According to ωB97M-V//ωB97X-D3(BJ), the splitting of BH(OH2)⁺ in vacuum into neutral BH and the H2O cation (remark: not checked against measurements) has a 0 K dissociation energy of 6.12 eV.
According to r2SCAN, the tetragonal (P42/nmc) phase of ZrO2 doped with Sc on 6.25% of cation sites, with 1.56% of the O sites vacant for charge compensation (epitaxial constraint: polar phase (001), biaxial strain -3%, orientation of lowest energy for this phase, 1 SQS, Zr30Sc2O63) (remark: the same calculation in r2SCAN+rVV10 missed its lab check) has a direction-averaged clamped-strain static permittivity of 40.2, a static ε33^S/ε0 (axis 3 along both the film normal and the fourfold axis) of 18.8, a smallest eigenvalue of the static εr tensor at zero strain change of 18.8, an intermediate principal value of the clamped static dielectric tensor of 45.3 and a highest principal static k value at fixed strain of 56.6.
According to RPBE//r2SCAN+rVV10, the reaction TiCl3* + F* + HCl(g) → TiCl4* + HF(g) at a top Ti atom (originally bonded to 4 O and 2 F) on fluorinated anatase TiO2(101), with 10.3 F per nm² (1.16 nm² cell) (remark: not checked against measurements; a state may be metastable) has a ΔE_uptake of the ligand of 0.40 eV.
At the rev-vdW-DF2 level, C2H2 on the (111) surface of iridium precovered with 3.9 carbon atoms per nm² (A = 1.03 nm²) (remark: the search may have missed a lower arrangement of the layer) shows a d(C_ads–Ir_surf), shortest of 2.03 Å, a carbon–hydrogen bond length in the adsorbate of 1.09 Å and a d_C–C of the adsorbed species of 1.40 Å.